Calculations on ZrIn₃ [I4/mmm] with r2SCAN meta-GGA (remark: without LO-TO splitting) yield a highest-frequency Γ mode without LO–TO splitting of 185 cm-1.

With MACE-MPA-0 (machine-learned potential), we obtain for Mn₂CoSn [F4̄3m] (remark: without LO-TO splitting) a highest-frequency Γ mode without LO–TO splitting of 206 cm-1.

Calculations on CoCuAl₂ [Imm2] with r2SCAN meta-GGA (remark: without LO-TO splitting) yield a highest-frequency Γ mode without LO–TO splitting of 406 cm-1.

Calculations on Hf₃NbPd₈ [Immm] with DFT (PBEsol) (remark: without LO-TO splitting) yield a highest-frequency Γ mode without LO–TO splitting of 201 cm-1.

With HSE06 hybrid DFT, we obtain for TaGe2 [P6222] (at 15 GPa) (remark: without LO-TO splitting) a highest-frequency Γ mode without LO–TO splitting of 286 cm-1.

Calculations on CaSnSeO₆ [P312] with SevenNet-0 (machine-learned potential) (remark: without LO-TO splitting) yield a highest-frequency Γ mode without LO–TO splitting of 631 cm-1.

Calculations on PtAg₃ [Pm3̄m] (pressure: 4 GPa) with DFT (PBEsol) (remark: without LO-TO splitting) yield a highest-frequency Γ mode without LO–TO splitting of 201 cm-1.

With r2SCAN meta-GGA, we obtain for LiRhF₄ [Cmmm] (uniaxial strain ε = -1.2% along [010]) (remark: without LO-TO splitting) a highest-frequency Γ mode without LO–TO splitting of 571 cm-1.